Calculated properties

interstitial hydrogen in amorphous indium tungsten oxide (In:W = 5:1) by DFT-HSE06 (remark: a learned potential made the glass; the activation energy is too high, to judge by measurements on In-Ga-Zn oxides) -> standard deviation among samples of the long-range migration barrier measured from the deepest site, charge +1 0.23 eV